Simulation summary

Compound, System, Theory, Remark, Result
interstitial H near the Si3N4/Si(111) interface, "site in a-Si3N4 at 3.1 Å from interface no. 2, coordinated by 2 Si in the +1 state and by 1 Si in the -1 state", r2SCAN meta-GGA, one site in one model; one charge is only metastable; includes a wider rearrangement of the stack; not converged with the cell's size; its depth differs with its charge; the same calculation in HSE06 missed its lab check, transition level above valence band of Si (+1/-1) 1.04 eV
Si-site C complexed with H in the vicinity of the Si(001)–HfO2 interface, "distance from interface 1 3.2 Å, within Si, upper (001) face adjoining HfO2", r2SCAN meta-GGA, one site in one model; a metastable level in HSE06; the same calculation in HSE06 missed its lab check, transition level above valence band of Si (0/-1) 0.44 eV
O vacancy with added 2 H near the interface of Hf0.5Zr0.5O2/SiO2 on Si(001), "0.1 Å into the amorphous SiO2 from interface 2, the first interface of SiO2 with Hf0.5Zr0.5O2", TASK, one site in one model; one charge is only metastable; the same calculation in HSE06 missed its lab check, transition level above valence band of Si (+2/0) -0.17 eV
Si vacancy near the HfSiO4/Si(001) interface, "4-fold Si-coordinated site in Si, 8.6 Å away from interface 1, where the upper Si(001) face meets HfSiO4", TASK, one site in one model; the defect moves or rebonds away from this site; not converged with the cell's size; the same calculation in HSE06 missed its lab check, transition level above valence band of Si (0/-1) 0.49 eV; transition level above valence band of Si (-1/-2) 0.86 eV
interstitial H near the Si2N2O/Si(001) interface, "site in a-Si2N2O at 4.5 Å from interface no. 2, coordinated by 1 N in the +1 state and by 1 N in the -1 state", HSE06 hybrid DFT, one site in one model; one charge is only metastable; its depth differs with its charge; this method missed its lab check, transition level above valence band of Si (+1/0) 4.03 eV; transition level below conduction band of Si (+1/0) -2.90 eV; transition level above valence band of amorphous Si2N2O (+1/0) 5.66 eV; transition level below conduction band of amorphous Si2N2O (+1/0) -0.65 eV
regular Si-Si bond with 2 added H atoms near the Si4O5N2/Si(001) interface, 1.0 Å from interface 1 on the Si side, r2SCAN meta-GGA, one site in one model; one charge is only metastable; its rebonding leaves an atom further out short of a bond; the defect moves or rebonds away from this site; the same calculation in HSE06 missed its lab check, transition level above valence band of Si (+1/0) -0.82 eV
SiO2 on Si(001) (model 3), "Si dangling bond (backed by three Si, a centre of the Pb family) with added S near the interface, 0.9 Å into the Si from interface 1", HISS, one site in one model; a lower structure may be missing; the passivant also bonds to other atoms; its rebonding leaves an atom further out short of a bond; the same calculation in HSE06 missed its lab check, transition level above valence band of Si (+1/0) 0.36 eV
an O vacancy near the interface of Al2O3 on Si(001), "6.7 Å into the amorphous Al2O3 from interface 2, the lower (001) face of Si against Al2O3, at a site bonded to 3 Al", TASK, one site in one model; the same calculation in HSE06 missed its lab check, transition level above valence band of Si (+1/0) 0.99 eV